First-principles data

When SrIn$_3$Ga (space group I4mm, No. 107) is calculated with DFT (r2SCAN), the n(In 5s) per atom summed over filled states is 1.1, the barycentre of the filled part of the In 5s band referenced to the Fermi energy is -5.83 eV, the n(In 5p) per atom summed over filled states is 2.2, the barycentre of the filled part of the In 5p band referenced to the Fermi energy is -3.26 eV, the n(Ga 4s) per atom summed over filled states is 1.1 and the barycentre of the filled part of the Ga 4s band referenced to the Fermi energy is -6.84 eV. When La$_5$RhAu$_2$N (space group Cmc2$_1$, No. 36) is calculated with DFT (r2SCAN), the n(Au 5d) per atom summed over filled states is 9.5, the barycentre of the filled part of the Au 5d band referenced to the Fermi energy is -4.88 eV, the n(N 2p) per atom summed over filled states is 3.8 and the barycentre of the filled part of the N 2p band referenced to the Fermi energy is -3.20 eV. When C20H16N14Ni (space group P-1) is calculated with r²SCAN+rVV10, the n(Ni 3d) per atom summed over filled states is 8.3, the band center ε_3d − E$_{VBM}$ of occupied Ni states is -1.79 eV, the n(C 2p) per atom summed over filled states is 2.4, the band center ε_2p − E$_{VBM}$ of occupied C states is -5.41 eV, the n(N 2p) per atom summed over filled states is 3.3 and the band center ε_2p − E$_{VBM}$ of occupied N states is -4.13 eV. We ran DFT (r2SCAN) on Pt$_2$InGe (space group Pmmn, No. 59) and found that its n(Ge 4s) per atom summed over filled states is 1.5, its barycentre of the filled part of the Ge 4s band referenced to the Fermi energy is -9.23 eV, its n(Ge 4p) per atom summed over filled states is 2.6 and its barycentre of the filled part of the Ge 4p band referenced to the Fermi energy is -4.41 eV. We ran r²SCAN+rVV10 on AgRh2F12 (space group P-1) and found that its n(Ag 4d) per atom summed over filled states is 9.3, its barycentre of the filled part of the Ag 4d band referenced to the Fermi energy is -2.48 eV, its n(Rh 4d) per atom summed over filled states is 6.3, its barycentre of the filled part of the Rh 4d band referenced to the Fermi energy is -4.84 eV, its n(F 2p) per atom summed over filled states is 5.4 and its barycentre of the filled part of the F 2p band referenced to the Fermi energy is -3.67 eV. We ran DFT (r2SCAN) on double perovskite barium holmium niobate and found that its n(Ba 5p) per atom summed over filled states is 5.9, its band center ε_5p − E$_{VBM}$ of occupied Ba states is -10.77 eV, its n(Ho 5d) per atom summed over filled states is 1.4, its band center ε_5d − E$_{VBM}$ of occupied Ho states is -2.40 eV, its n(Nb 4d) per atom summed over filled states is 2.6 and its band center ε_4d − E$_{VBM}$ of occupied Nb states is -3.21 eV. When LaCo$_4$Ga$_6$ (space group P-6m2, No. 187) is calculated with DFT (r2SCAN), the n(Ga 4s) per atom summed over filled states is 1.1, the barycentre of the filled part of the Ga 4s band referenced to the Fermi energy is -6.55 eV, the n(Ga 4p) per atom summed over filled states is 2.2 and the barycentre of the filled part of the Ga 4p band referenced to the Fermi energy is -3.80 eV. When AgTiO(AsO4) (space group C2/c) is calculated with DFT (r2SCAN), the n(As 4p) per atom summed over filled states is 1.2, the band center ε_4p − E$_{VBM}$ of occupied As states is -6.23 eV, the n(O 2p) per atom summed over filled states is 4.9 and the band center ε_2p − E$_{VBM}$ of occupied O states is -3.73 eV.